DFT results

## ottemannite ditin trisulfide, sheared by +0.75% between the [010] and [001] axes
DFT-HSE06 results
calculated smallest valence-to-conduction band gap at the same k-point: 1.165 eV

## CsCl-type iron monoaluminide
DFT-PBE results
magnetic moment: 0.35 μB/atom

## ordered W0.5Mo0.5S1.75Se0.25 (space group No. 156)
MACE-MPA-0+D3(BJ) (machine-learned potential) results
heat of formation: -0.93 eV atom⁻¹

## Ag2Na3Cl5 (space group No. 12)
DFT-PBEsol results
remark: doubtful: it includes the strain energy of another functional's geometry
heat of formation: -1.27 eV atom⁻¹

## SnHfGe2O8 (space group No. 8), keeping the HfTiGe2O8 lattice
DFT-r2SCAN results
electron effective mass: 0.37 mₑ

## ordered Mg0.5Zn0.5SnO3 (space group No. 146), -1.5% isotropic strain within the (0001) plane
DFT-PBEsol results
electron effective mass: 0.25 mₑ

## SnCO4 (space group No. 12)
DFT-r2SCAN results
remark: doubtful: it includes the strain energy of another functional's geometry
heat of formation: -1.13 eV atom⁻¹

## ordered In0.5Ga0.5S, nanosheet
HSEsol results
calculated smallest valence-to-conduction band gap at the same k-point: 3.121 eV

## HfGeZr2O8 (space group No. 1), under uniaxial strain of +1.5% in the [100] direction
DFT-PBE results
unit cell dimension a: 5.150 angstrom
b: 5.098 angstrom
unit-cell edge length c: 5.379 angstrom
volumetric mass density: 6.679 g/cm³
mean NN distance: 1.966 angstrom
shortest Ge–neighbor distance in the first coordination shell: 1.833 angstrom

## Ti2SiGe (space group Pmmm)
rev-vdW-DF2 results
electronic density of states near the Fermi level (within about 0.2 eV): 0.600 states/eV per atom

## TaRuSr2O6 (space group No. 123)
SevenNet-l3i5 (machine-learned potential) results
volume per atom: 13.1 Å^3/atom

## ordered Ge0.25Si0.75O2 (space group No. 5), +2.4% (001) biaxial strain, out-of-plane dimension fixed
DFT-r2SCAN results
hole effective mass (harmonic mean over directions): 2.321 mₑ

## ordered In0.25Ga0.25Al0.5Sb0.25As0.75 (space group No. 6), under 3 GPa
PET-OMAD-S (machine-learned potential) results
volume per atom: 24.4 Å^3/atom

## RuSrBaO4 (space group No. 107), -1.5% isotropic strain within the (001) plane
SevenNet-0 (machine-learned potential) results
volume per atom: 14.8 Å^3/atom

## caesium iodide (space group No. 221), keeping the TlI lattice
HSE06@PBE results
calculated band gap E_g: 4.68 eV
observed: unstrained CsI (phase not stated): band gap 6.2 eV (Tl-activated, approximate)

## indium trifluoride (space group No. 62), keeping the BiF3 lattice
HSE06@PBE results
calculated band gap E_g: 4.91 eV
observed: unstrained InF3 (R-3c): band gap 8.2 eV

## Al6Cu3Mn2Re (space group No. 12)
PET-OMat-S (machine-learned potential) results
lowest optical-branch frequency at the BZ center (negative for an imaginary mode): 87.95 cm-1

## GeSi7C8 (space group P3m1)
HSE06@PBE results
calculated band gap E_g: 2.78 eV

## ordered Sn1.5Ge0.5Pb (space group No. 44)
DFT-PBE results
lowest optical-branch frequency at the BZ center (negative for an imaginary mode): 24.53 cm-1

## ReMoS2Se2, nanosheet
revPBE results
electronic density of states near the Fermi level (within about 0.2 eV): 0.520 states/eV per atom

## Ni2FeMn (space group No. 123)
MEAM (force field) results
Hill-averaged shear modulus G_H: 66.41 GPa
VRH-averaged elastic modulus E: 176.2 GPa
isotropic Poisson ratio (VRH): 0.326
longitudinal wave speed c_L in a polycrystal: 5.615 km s⁻¹
isotropic aggregate V_S: 2.851 km s⁻¹
θ_D^el: 420.3 K

## Al3As2Sb (space group No. 156), +1.5% isotropic strain within the (10-10) plane
DFT-r2SCAN results
unit-cell edge length c: 10.29 angstrom
volumetric mass density: 3.825 g/cm³
mean NN distance: 2.511 angstrom
shortest Al–neighbor distance in the first coordination shell: 2.486 angstrom
longest Al bond length in the first coordination shell: 2.690 angstrom
ε_zz (z normal to the (10-10) plane): -0.902 %

## Ti2SnN2O (space group No. 107)
MACE-MPA-0 (machine-learned potential) results
remark: without LO-TO splitting
highest optical phonon frequency at Γ: 608 cm-1

## ordered CsCl0.5Br0.5 (space group No. 123), -1.5% isotropic strain within the (001) plane
DFT-PBEsol results
remark: without LO-TO splitting
highest optical phonon frequency at Γ: 100 cm-1